Task: estimate the HSE06 on r2SCAN geometries result for an In atom (bonded to 5 O; 2.86 Å from the defect) at interstitial H (charge -1; as a hydroxyl; nearest metals Ga at 2.4 Å, In at 2.6 Å, In at 2.7 Å, In at 2.8 Å and In at 2.9 Å) in amorphous InGaO_x (In/Ga = 3/1) (remark: such values missed their lab check, which had only other elements; a learned potential made the glass; metals trap two of the electrons, and in HSE06 such forms are almost never as stable as charge +1; includes a lasting rearrangement of the glass).
Answer: ¹¹⁵In quadrupolar coupling constant C_Q 404 MHz

Q: What does LAK on r2SCAN geometries give for an In atom (bonded to 6 O; 3.07 Å from the defect) at an O vacancy with one H 2.2 Å away (charge -1; as H on metal; the missing O was bonded to 2 In and 1 Zn; the metals nearest to the vacant site are In at 1.6 Å, Zn at 1.7 Å, In at 2.4 Å, Ga at 3.3 Å and In at 3.5 Å) in amorphous In-Ga-Zn-O (In:Ga:Zn = 3:1:1) (remark: such values missed their lab check, which had only other elements; a learned potential made the glass; it may ionize in a larger cell; metals trap two of the electrons, and in HSE06 such forms are almost never as stable as charge +1)?
A: The ¹¹⁵In quadrupolar coupling constant C_Q is 197 MHz.

Task: estimate the LAK on r2SCAN geometries result for an In atom (neighbours O at 2.10, 2.10, 2.31, 2.32 and 2.48 Å; H at 1.85 Å; nearest metal In at 3.25 Å; 1.85 Å from the defect) at an O vacancy holding one H (charge +1; as H on metal; the missing O was bonded to 4 In; nearest metals In at 2.3 Å, In at 2.4 Å, In at 2.5 Å, In at 2.5 Å and In at 3.0 Å) in In₂O₃ in the amorphous phase (remark: such values missed their lab check, which had only other elements; a learned potential made the glass; the sign means little, as η is near 1).
Answer: ¹¹⁵In quadrupolar coupling constant C_Q 262 MHz and EFG asymmetry parameter η 0.87

Q: What does DFT-r2SCAN give for an In atom (with a share of the trapped electrons; neighbours O at 2.11, 2.14, 2.20 and 2.38 Å; nearest metal Ga at 2.75 Å; 5.27 Å from the defect) at interstitial H (charge -1; as a hydroxyl; nearest metals Zn at 2.4 Å, Zn at 2.4 Å, Zn at 2.4 Å, Ga at 2.6 Å and In at 2.7 Å) in amorphous In-Ga-Zn-O (In:Ga:Zn = 5:1:6) (remark: such values missed their lab check, which had only other elements; a learned potential made the glass; it may ionize in a larger cell; metals trap two of the electrons, and in HSE06 such forms are almost never as stable as charge +1; includes a lasting rearrangement of the glass)?
A: The ¹¹⁵In quadrupolar coupling constant C_Q is 73 MHz and the EFG asymmetry parameter η is 0.74.

Q: What does HSE06 on r2SCAN geometries give for an In atom (bonded to 6 O at 2.05 to 2.48 Å) in amorphous InZnO_x (In/Zn = 1/2) (defect-free, melt-quenched sample 7) (remark: such values missed their lab check, which had only other elements; a learned potential made the glass)?
A: The ¹¹⁵In quadrupolar coupling constant C_Q is -292 MHz.

Task: estimate the DFT-r2SCAN result for an In atom (with a share of the trapped electrons; neighbours O at 2.11, 2.17, 2.21 and 2.54 Å; nearest metal Zn at 2.73 Å; 1.75 Å from the defect) at an O vacancy with one H 3.2 Å away (charge -1; as H on metal; the missing O was bonded to 3 In and 1 Ga; the metals nearest to the vacant site are Zn at 1.4 Å, In at 1.8 Å, In at 2.3 Å, Ga at 3.0 Å and Ga at 3.5 Å) in a-InGaZnO₄ at a low density of 5.53 g/cm³ (remark: such values missed their lab check, which had only other elements; a learned potential made the glass; metals trap two of the electrons, and in HSE06 such forms are almost never as stable as charge +1; includes a lasting rearrangement of the glass).
Answer: ¹¹⁵In quadrupolar coupling constant C_Q -284 MHz and EFG asymmetry parameter η 0.32

Q: What does HSE06 on r2SCAN geometries give for an In atom (bonded to 5 O; to 6 O without the defect; 3.95 Å from the defect) at interstitial H (charge +1; as a hydroxyl; nearest metals Ga at 2.2 Å, Ga at 2.4 Å, Ga at 2.7 Å, Ga at 2.7 Å and Ga at 2.8 Å) in amorphous In-Ga oxide (In:Ga = 1:2) (remark: such values missed their lab check, which had only other elements; a learned potential made the glass; includes a lasting rearrangement of the glass)?
A: The ¹¹⁵In quadrupolar coupling constant C_Q is 295 MHz.

Task: estimate the DFT-r2SCAN result for an In atom (bonded to 6 O at 2.08 to 2.49 Å) in amorphous In-Ga-Zn-O (In:Ga:Zn = 1:2:1) (defect-free, melt-quenched sample 7) (remark: such values missed their lab check, which had only other elements; a learned potential made the glass; the sign means little, as η is near 1).
Answer: ¹¹⁵In quadrupolar coupling constant C_Q 311 MHz and EFG asymmetry parameter η 0.91

Q: What does DFT-r2SCAN give for an In atom (bonded to 5 O; 3.61 Å from the defect) at an O vacancy with one H 2.5 Å away (charge -1; as H on metal; the missing O was bonded to 3 In and 1 Zn; the metals nearest to the vacant site are In at 1.6 Å, In at 1.8 Å, Zn at 2.7 Å, In at 2.7 Å and In at 3.3 Å) in amorphous In-Ga-Zn oxide (In:Ga:Zn = 5:1:3) (remark: such values missed their lab check, which had only other elements; a learned potential made the glass; metals trap two of the electrons, and in HSE06 such forms are almost never as stable as charge +1)?
A: The ¹¹⁵In quadrupolar coupling constant C_Q is 408 MHz and the EFG asymmetry parameter η is 0.45.

Q: What does DFT-r2SCAN give for an In atom (bonded to 6 O; 3.30 Å from the defect) at interstitial H (charge -1; as H on metal; nearest metals Ga at 1.6 Å, In at 1.9 Å, Zn at 2.7 Å, Zn at 3.0 Å and Ga at 3.2 Å) in amorphous In-Ga-Zn-O (In:Ga:Zn = 2:1:3) (remark: such values missed their lab check, which had only other elements; a learned potential made the glass; usually not the lowest form at this charge)?
A: The ¹¹⁵In quadrupolar coupling constant C_Q is 228 MHz and the EFG asymmetry parameter η is 0.24.

Q: What does DFT-r2SCAN give for an In atom (bonded to 6 O; 3.85 Å from the defect) at interstitial H (charge +1; as a hydroxyl; nearest metals Zn at 2.5 Å, In at 2.6 Å, In at 2.7 Å, Zn at 2.9 Å and In at 3.1 Å) in amorphous In-Ga-Zn-O (In:Ga:Zn = 2:1:2) (remark: such values missed their lab check, which had only other elements; a learned potential made the glass)?
A: The ¹¹⁵In quadrupolar coupling constant C_Q is -198 MHz and the EFG asymmetry parameter η is 0.73.

Q: What does HSE06 on r2SCAN geometries give for an In atom (bonded to 6 O at 2.16 to 2.29 Å) in amorphous In-Ga-Zn-O (In:Ga:Zn = 2:3:1) (defect-free, melt-quenched sample 4) (remark: such values missed their lab check, which had only other elements; a learned potential made the glass)?
A: The ¹¹⁵In quadrupolar coupling constant C_Q is -123 MHz.

Q: What does DFT-r2SCAN give for an In atom (bonded to 5 O; 3.98 Å from the defect) at interstitial H (charge +1; as a hydroxyl; nearest metals In at 2.6 Å, In at 2.6 Å, In at 2.7 Å, Zn at 2.8 Å and Zn at 2.9 Å) in amorphous In-Zn oxide (In:Zn = 2:1) (remark: such values missed their lab check, which had only other elements; a learned potential made the glass)?
A: The ¹¹⁵In quadrupolar coupling constant C_Q is 315 MHz and the EFG asymmetry parameter η is 0.46.

Q: What does HSE06 on r2SCAN geometries give for an In atom (bonded to 6 O at 2.11 to 2.27 Å) in amorphous In-Ga-Zn oxide (In:Ga:Zn = 4:1:1) (defect-free, quenched sample 5) (remark: such values missed their lab check, which had only other elements; a learned potential made the glass; the sign means little, as η is near 1)?
A: The ¹¹⁵In quadrupolar coupling constant C_Q is 140 MHz.

Q: What does DFT-r2SCAN give for an In atom (bonded to 4 O; to 6 O without the defect; 2.04 Å from the defect) at an O vacancy (charge 0; the missing O was bonded to 2 In and 2 Ga; nearest metals Ga at 1.7 Å, Ga at 1.8 Å, In at 2.0 Å, In at 2.4 Å and In at 3.5 Å) in amorphous In-Ga-Zn-O (In:Ga:Zn = 3:2:1) (remark: such values missed their lab check, which had only other elements; a learned potential made the glass; includes a lasting rearrangement of the glass; the sign means little, as η is near 1)?
A: The ¹¹⁵In quadrupolar coupling constant C_Q is -302 MHz and the EFG asymmetry parameter η is 0.93.

Task: estimate the LAK on r2SCAN geometries result for an In atom (bonded to 5 O and 1 H; to 5 O without the defect; 2.08 Å from the defect) at an O vacancy holding one H (charge -1; as H on metal; the missing O was bonded to 3 In and 1 Zn; nearest metals In at 2.0 Å, In at 2.0 Å, Zn at 2.3 Å, In at 2.7 Å and Zn at 3.2 Å) in amorphous In-Ga-Zn-O (In:Ga:Zn = 4:2:3) (remark: such values missed their lab check, which had only other elements; a learned potential made the glass; it may ionize in a larger cell; metals trap two of the electrons, and in HSE06 such forms are almost never as stable as charge +1).
Answer: ¹¹⁵In quadrupolar coupling constant C_Q 193 MHz

Q: What does HSE06 on r2SCAN geometries give for an In atom (bonded to 5 O; 2.46 Å from the defect) at interstitial H (charge -1; as H on metal; nearest metals In at 1.8 Å, In at 2.2 Å, In at 2.5 Å, Ga at 3.0 Å and Ga at 3.2 Å) in amorphous InGaO_x (In/Ga = 1/1) (remark: such values missed their lab check, which had only other elements; a learned potential made the glass; usually not the lowest form at this charge)?
A: The ¹¹⁵In quadrupolar coupling constant C_Q is -266 MHz.

Task: estimate the LAK on r2SCAN geometries result for an In atom (bonded to 5 O; to 6 O without the defect; 2.50 Å from the defect) at an O vacancy holding one H (charge +1; as H on metal; the missing O was bonded to 2 In and 1 Zn; nearest metals Zn at 2.0 Å, In at 2.1 Å, In at 2.5 Å, Zn at 2.8 Å and Zn at 3.2 Å) in amorphous InZnO_x (In/Zn = 1/5) (remark: such values missed their lab check, which had only other elements; a learned potential made the glass).
Answer: ¹¹⁵In quadrupolar coupling constant C_Q 211 MHz

Task: estimate the DFT-r2SCAN result for an In atom (bonded to 5 O at 2.07 to 2.20 Å) in amorphous InZnO_x (In/Zn = 5/1) (defect-free, melt-quenched sample 4) (remark: such values missed their lab check, which had only other elements; a learned potential made the glass).
Answer: ¹¹⁵In quadrupolar coupling constant C_Q -131 MHz and EFG asymmetry parameter η 0.30

Task: estimate the HSE06 on r2SCAN geometries result for an In atom (bonded to 6 O at 2.12 to 2.57 Å) in amorphous InGaO_x (In/Ga = 1/5) (defect-free, melt-quenched sample 7) (remark: such values missed their lab check, which had only other elements; a learned potential made the glass).
Answer: ¹¹⁵In quadrupolar coupling constant C_Q 235 MHz

Q: What does HSE06 on r2SCAN geometries give for an In atom (bonded to 6 O; 3.69 Å from the defect) at an O vacancy (charge 0; the missing O was bonded to 1 In, 2 Ga and 1 Zn; nearest metals Ga at 1.6 Å, Ga at 1.6 Å, In at 2.2 Å, Zn at 2.4 Å and In at 3.7 Å) in amorphous In-Ga-Zn oxide (In:Ga:Zn = 2:1:1) (remark: such values missed their lab check, which had only other elements; a learned potential made the glass)?
A: The ¹¹⁵In quadrupolar coupling constant C_Q is -227 MHz.

Q: What does DFT-r2SCAN give for an In atom (bonded to 5 O at 2.06 to 2.34 Å) in amorphous In-Ga-Zn oxide (In:Ga:Zn = 1:1:2) (defect-free, quenched sample 7) (remark: such values missed their lab check, which had only other elements; a learned potential made the glass; the sign means little, as η is near 1)?
A: The ¹¹⁵In quadrupolar coupling constant C_Q is -199 MHz and the EFG asymmetry parameter η is 0.96.

Q: What does DFT-r2SCAN give for an In atom (with a share of the trapped electrons; neighbours O at 2.20, 2.23, 2.25 and 2.27 Å; nearest metal Ga at 2.69 Å; 4.38 Å from the defect) at interstitial H (charge -1; as a hydroxyl; nearest metals Ga at 2.4 Å, Ga at 2.7 Å, Ga at 2.7 Å, Zn at 2.7 Å and Zn at 2.7 Å) in amorphous In-Ga-Zn oxide (In:Ga:Zn = 1:3:2) (remark: such values missed their lab check, which had only other elements; a learned potential made the glass; metals trap two of the electrons, and in HSE06 such forms are almost never as stable as charge +1; includes a lasting rearrangement of the glass)?
A: The ¹¹⁵In quadrupolar coupling constant C_Q is -211 MHz and the EFG asymmetry parameter η is 0.75.

Q: What does DFT-r2SCAN give for an In atom (neighbours O at 2.03, 2.15, 2.19 and 2.25 Å; H at 1.78 Å; nearest metal Zn at 3.00 Å; 1.78 Å from the defect) at an O vacancy holding two H (charge 0; as two H on metals; the missing O was bonded to 1 In, 1 Ga and 2 Zn; nearest metals Ga at 1.8 Å, Zn at 2.1 Å, In at 2.4 Å, Zn at 2.6 Å and Ga at 3.3 Å) in amorphous In-Ga-Zn-O (In:Ga:Zn = 1:1:4) (remark: such values missed their lab check, which had only other elements; a learned potential made the glass)?
A: The ¹¹⁵In quadrupolar coupling constant C_Q is -410 MHz and the EFG asymmetry parameter η is 0.82.

Task: estimate the HSE06 on r2SCAN geometries result for an In atom (bonded to 6 O at 2.11 to 2.39 Å) in amorphous InGaO_x (In/Ga = 2/1) (defect-free, melt-quenched sample 5) (remark: such values missed their lab check, which had only other elements; a learned potential made the glass).
Answer: ¹¹⁵In quadrupolar coupling constant C_Q -167 MHz